First-principles data

With r²SCAN+D3(BJ), we obtain for GeI3 in R-3 (+3% biaxial strain in the (10-10) plane) a strain energy of 3.168 meV atom⁻¹ and a mean in-plane stress σ∥ (positive = tensile) of 0.407 GPa. Calculations on Pt3O4 in Pm-3n (uniaxial [001] strain of -1.5%) with PBEsol yield a strain energy of 1.889 meV atom⁻¹ and a uniaxial stress (+ tensile, − compressive) of -3.122 GPa.